According to r²SCAN+D3(BJ)-ATM, Sn_Ge (site 5 of 5) in Ge13Si (space group R3) (1 out of 52) has a substitution energy of 0.31 eV. According to PBEsol, Cd_Al in BiAlO3 (space group P4mm) (1 out of 8) has a substitution energy of 6.74 eV. At the PBEsol level, Pb_Si (4-fold site) in Ca2Ni4AlSi3 (space group C222) (1 out of 9) shows a substitution energy of 1.58 eV. According to optB86b-vdW, Zn_Sn in ordered Ti2CGe0.5Sn0.5 (space group P-6m2) (1 out of 4) (remark: doubtful: it includes the strain energy of another functional's geometry) has a substitution energy of 0.08 eV. According to TM, Ag_Si in ZrSiO4 (space group I4_1/amd) (1 out of 6) (remark: doubtful: it includes the strain energy of another functional's geometry) has a substitution energy of 12.05 eV. According to PBEsol, Zn_In in rock-salt InN (1 out of 16) has a substitution energy of 1.10 eV. According to PBEsol, Sn_Al in Mg3ZnAl3 (space group P6_3/m) (1 out of 12) (remark: doubtful) has a substitution energy of 0.14 eV. At the vdW-DF3-opt2 level, Pt_Sn in stannite Cu2CdSnS4 (1 out of 5) shows a substitution energy of 1.69 eV. According to PBEsol, In_W in WAlO4 (space group Cmmm) (1 out of 4) (remark: doubtful: a missing or small moment may come from starting with too little spin, or none) has a substitution energy of 2.22 eV. According to HSE06, Sb_Se in Cu2CdSiS2Se2 (space group Fmm2) (1 out of 8) has a substitution energy of 2.10 eV. At the PBEsol level, Si_Ge (site 2 of 3) in Y2AgNi3Ge4 (space group C222) (1 out of 12) shows a substitution energy of -0.39 eV. According to r2SCAN, Ag substituting for Ge in ZnGeO3 (space group Pnma) (1 in 8) has a substitution energy of 6.71 eV. At the r²SCAN+SOC level, Hf substituting for Ti in Ti2Mo (space group I4/mmm) (1 in 18) shows a substitution energy of 0.07 eV. At the r²SCAN+SOC level, Mo_Al in Zr3AlC2 MAX phase (space group P6_3/mmc) (1 out of 6) (remark: doubtful: it includes the strain energy of another functional's geometry) shows a substitution energy of 2.20 eV. At the BEEF-vdW level, S_As in BaCu4As2 (space group R-3m) (1 out of 8) (remark: doubtful: it includes the strain energy of another functional's geometry) shows a substitution energy of -0.29 eV. According to LDA, W_Mo (site 2 of 2) in beta-MgMoO4 (1 out of 4) (remark: doubtful: it includes the strain energy of another functional's geometry) has a substitution energy of -0.58 eV. At the PBEsol level, In_Sn in Ni6SnSe2 (space group Cm) (1 out of 4) shows a substitution energy of 0.38 eV. According to r2SCAN, Ge_C in Ti4InSiC2 (space group P-6m2) (1 out of 8) has a substitution energy of 3.86 eV. According to SevenNet-l3i5 (machine-learned potential), Ga_Sn in TaFe2Sn (space group Fm-3m) (1 out of 8) (remark: not the ground state) has a substitution energy of -0.82 eV. According to PBEsol, Pb_In in ScIn2Hf4N7 (space group C2/m) (1 out of 4) has a substitution energy of 1.53 eV. At the rVV10 level, Pt substituting for Sn in 2H-SnS2 (space group P-3m1) (1 in 9) shows a substitution energy of -0.16 eV. According to PBEsol, Hf_Ca (site 2 of 3) in ordered Sr0.5Ca2.5Mg2 (space group P4/mmm) (1 out of 20) has a substitution energy of 1.79 eV. At the HSE06 level, Cl_Se (site 2 of 3) in ordered CdS0.125Se0.375Te0.5 (space group P3m1) (1 out of 9) (remark: doubtful: it includes the strain energy of another functional's geometry) shows a substitution energy of 0.66 eV. According to BEEF-vdW, As_Sn (site 2 of 3) in Ca2RhIr3Sn4 (space group C222) (1 out of 12) (remark: doubtful: it includes the strain energy of another functional's geometry) has a substitution energy of 0.02 eV. According to LDA, S_As (site 4 of 4) in In2GaPAs2 (space group Pm) (1 out of 8) (remark: doubtful: it includes the strain energy of another functional's geometry) has a substitution energy of -0.41 eV. According to rSCAN, Pb_Sc in ordered Sc0.25Ga0.5Al0.25N (space group Pm) (1 out of 4) (remark: doubtful: it includes the strain energy of another functional's geometry) has a substitution energy of 6.35 eV. According to PBEsol, Au_Pd (next to 8 Pd, 1 Ru and 5 Ti) in Ti3RuPd4 (space group P4/mmm) (1 out of 16) has a substitution energy of 0.19 eV. At the OFR2 level, N_O (5-fold site) in Li3TaO4 (space group P2/c) (1 out of 16) (remark: doubtful: it includes the strain energy of another functional's geometry) shows a substitution energy of 5.13 eV. At the PBEsol level, Pb substituting for Cd in chalcopyrite CdGeAs2 (space group I-42d) (1 in 8) shows a substitution energy of 1.23 eV. At the r2SCAN level, Be_Si in zinc-blende Si0.5Ge0.5 (1 out of 16) shows a substitution energy of 1.41 eV. At the PBEsol level, Si substituting for Ga (site 2 of 2) in InGaP2 (space group P1) (1 in 8) shows a substitution energy of 1.25 eV. At the PBEsol level, Cr substituting for Ga in chalcopyrite CuGaTe2 (space group I-42d) (1 in 10) shows a substitution energy of 1.55 eV.